Task: estimate the DD-PBE0 on HSE06 geometries result for Cr on Si's site in 4H-SiC (space group P63mc) (4H polytype, charge +1, spin 1/2, on the hexagonal site of Si, about C1 symmetry, nucleus: Si with 4 C at 1.88 to 1.90 Å, 3.1 Å from the atom with the most spin, mean of 2 alike).
Answer: site spin magnetisation (Voronoi-cell integration) 0.012 electrons

Q: What does r2SCAN+rVV10 give for Ga-doped wurtzite Al0.75Sc0.25N with Ga on 8.33% of cation sites (film orientation (0001), +1% biaxial strain, single quasi-random Al32Sc12Ga4N48 supercell, mono-domain) (remark: not checked against measurements)?
A: The elastic stiffness C11 is 317 GPa, the elastic stiffness C12 is 139 GPa, the elastic stiffness C13 is 126 GPa, the elastic stiffness C33 is 231 GPa and the elastic stiffness C44 is 109 GPa.